| Compound | Symmetry | Functional | Result |
|---|---|---|---|
| C14H14ClN | P-1 | r²SCAN+rVV10 | calculated energy band gap 3.12 eV |
| intermetallic CaPdAuBi | F-43m | DFT-r2SCAN | unscreened free-carrier plasma energy ħω_p 4.30 eV; first (lowest) plasmon energy 11.68 eV; Q_LSP (−ε′/ε″) at 633 nm 0.60; solar absorptance αs (opaque) 38 %; visible light transmittance of a 10 nm film 33 %; average interband ε₂ between 800 and 2500 nm 38 |
| CeSbBr6 | C2/m | DFT-HSE06 | calculated energy band gap 3.17 eV |
| barium rhodium platinum germanide BaRhPtGe2 | I-4m2 | DFT-r2SCAN | Vzz(Ge) 1.96 ×10²¹ V/m²; ηQ(Ge) 0.23; Ge quadrupolar coupling constant CQ (absolute value) 9.28 MHz; Ge NQR frequency ν_NQR (highest line) 1.54 MHz |
| cesium protactinium uranium telluride Cs3PaU2Te6 | C2/m | r²SCAN+rVV10 | atomic volume 40.0 Å3/atom |
| Zr2Te4O11Cl2 | P-1 | r²SCAN+rVV10 | elastic tensor component C45 -1.6 GPa; elastic tensor component C46 3.3 GPa; elastic tensor component C56 5.8 GPa |
| SrHfSi2O7 | C2 | DFT-r2SCAN | elastic tensor component C46 25.0 GPa |
| magnesium mercury selenide Mg2HgSe3 | Cc | r²SCAN+rVV10 | elastic tensor component C11 76.4 GPa; elastic tensor component C12 40.2 GPa; elastic tensor component C13 36.0 GPa; elastic tensor component C22 76.8 GPa; elastic tensor component C23 35.9 GPa; elastic tensor component C33 82.8 GPa |
| thallium palladium fluoride TlPd2F8 | C2/c | DFT-r2SCAN | formation enthalpy -1.55 eV atom⁻¹ |
| C14H12BrNO | P-1 | r²SCAN+rVV10 | elastic tensor component C24 0.1 GPa; elastic tensor component C25 -0.9 GPa; elastic tensor component C26 -1.0 GPa; elastic tensor component C34 -5.1 GPa; elastic tensor component C35 -5.5 GPa; elastic tensor component C36 2.4 GPa |
| C8H8HgN4S2 | Fdd2 | r²SCAN+rVV10 | mean net atomic charge of Hg from Bader analysis 0.83 e; mean net atomic charge of C from Bader analysis 0.42 e; mean net atomic charge of N from Bader analysis -1.31 e; mean net atomic charge of H from Bader analysis 0.06 e; mean net atomic charge of S from Bader analysis 0.26 e |
| intermetallic PtCuAl3 | P21/m | DFT-r2SCAN | L* 78; redness (a*) 2; b* value -1; CIELAB chroma C* 2 |
| intermetallic La3AgAl | C2/m | DFT-r2SCAN | formation enthalpy -0.27 eV atom⁻¹ |
| rubidium indium bromide Rb2InBr5 | I4mm | r²SCAN+rVV10 | hole effective mass in the ab plane 1.8 mₑ; hole effective mass along [001] 3.9 mₑ |
| Nb2CTeSe | P3m1 | r²SCAN+rVV10 | elastic tensor component C11 233 GPa; elastic tensor component C12 45.3 GPa; elastic tensor component C13 21.2 GPa; elastic tensor component C33 71.4 GPa; elastic tensor component C44 23.3 GPa; elastic tensor component C14 0.6 GPa |
| TaIrSi | F-43m | DFT-r2SCAN | binding energy per atom relative to free atoms (SOC included) 7.03 eV atom⁻¹ |
| AcH2F6 | C2/m | r²SCAN shifted to the HSE06 gap | direct absorption onset at α = 1 μm⁻¹ 4.23 eV; calculated absorption threshold measured from the band-gap energy 0.19 eV; direct absorption onset at α = 10 μm⁻¹ 4.50 eV; optical absorption coefficient for vertical transitions at a wavelength of 589 nm 0.00 per μm; ideal solar cell efficiency for a 0.5 μm thick absorber with direct absorption only 0.0 % |
| SrPbGeO4 | P212121 | DFT-r2SCAN | closest Ge–O contact distance 1.74 angstrom; closest Pb–O contact distance 2.25 angstrom; closest Sr–O contact distance 2.47 angstrom |
| intermetallic HfTi2Ga | Cmcm | DFT-r2SCAN | net magnetic moment μ 0.00 μ_B/atom |
| CuPtTeO6 | C2/c | r²SCAN+U | formation enthalpy -0.90 eV atom⁻¹ |
| RuSe2Br6 | C2/m | r²SCAN+rVV10 | mean net atomic charge of Ru from Bader analysis 0.63 e; mean net atomic charge of Se from Bader analysis 0.39 e; mean net atomic charge of Br from Bader analysis -0.24 e |
| TbH3 | Fm-3m | DFT-r2SCAN | Tb 5d electron count per atom (filled states) 2.0; occupied Tb 5d band center relative to the Fermi level -5.68 eV; H 1s electron count per atom (filled states) 1.1; occupied H 1s band center relative to the Fermi level -5.79 eV |
| intermetallic TaCo4Au | F-43m | DFT-r2SCAN | Ta-site μ_spin magnitude (incl. SOC) 0.47 μ_B; Co-site μ_spin magnitude (incl. SOC) 1.78 μ_B; net spin magnetisation including spin-orbit coupling 6.05 μB per formula unit |
| Hf2SnB | P63/mmc | DFT-r2SCAN | plasma energy 4.29 eV; vF,rms 7.25 ×10⁵ m/s; ρ·λ 20.3 ×10⁻¹⁶ Ω m²; smallest principal plasma frequency 2.15 eV; plasma frequency along the direction where it is highest 5.03 eV; ρλ along the most favorable axis 15.0 ×10⁻¹⁶ Ω m² |